At the r2SCAN meta-GGA level, Mo₃Ga₈ [C2/m, No. 12] shows a colour CIELAB (L*) of 77, a colour CIELAB (a*) of -1, a colour CIELAB (b*) of -1 and a colour CIELAB (C*) of 1.
According to r2SCAN meta-GGA, 119Sn Mössbauer spectroscopy of La₄InSnO [Cmcm, No. 63] has an isomer shift against CaSnO3 or SnO2 (Sn) of 1.83 mm/s, a quadrupole splitting (Sn) of 0.45 mm/s, a field gradient Vzz (Sn) of 4.73 ×10²¹ V/m² and a field gradient's asymmetry (Sn) of 0.98.
According to r2SCAN+U, Ba2NpNbO6 [C2/m] has a field gradient Vzz (Ba) of -4.74 ×10²¹ V/m², a field gradient's asymmetry (Ba) of 0.89, a quadrupole coupling size (Ba) of 27.1 MHz, a highest NQR line (Ba) of 15.2 MHz, a field gradient Vzz (Nb) of 0.99 ×10²¹ V/m² and a field gradient's asymmetry (Nb) of 0.93.
According to r2SCAN meta-GGA, ZrSnTe [I4/mmm, No. 139] has a resistivity times mean free path along worst axis of 47.6 ×10⁻¹⁶ Ω m².